Simulation summary

Formula & Case & Functional & Remark & Base-10 logarithm of the reaction rate in s⁻¹ per unoccupied site, starting from the gaseous reactant at 1 Torr and 25 °C & Base-10 logarithm of the reaction rate in s⁻¹ per unoccupied site, starting from the gaseous reactant at 1 Torr and 250 °C & Base-10 logarithm of the reaction rate in s⁻¹ per unoccupied site, starting from the gaseous reactant at 1 Torr and 600 °C & log10(k/s⁻¹) for barrier crossing from the adsorbed state at 25 °C & log10(k/s⁻¹) for barrier crossing from the adsorbed state at 250 °C & log10(k/s⁻¹) for barrier crossing from the adsorbed state at 600 °C \\
\hline
amorphous SiO2 surface bearing 1.4 free OH groups per square nanometer & etch step (*O)2SiF2 + Cl2(g) → (*O)SiClF2 + *OCl (Cl2 breaking the Si-O back bond; once the site has reacted with 1 HF), Si site with initial bond lengths Si-F 1.58, 1.58 Å and Si-O 1.59, 1.61 Å, breaking the 1.61 Å bond, 1.45 nm² cell & transition-state theory on HSE06-D3(BJ)//r2SCAN+rVV10 with a ωB97M-V cluster correction & r2SCAN+rVV10 missed its lab check on barriers; a lower path may exist; one patch of a glass that a learned potential made; one site of one small amorphous model; other bonds change too; the surface is metastable, as it has a lower form & -49.4 & -27.3 & -15.4 & -45.0 & -20.7 & -7.7 \\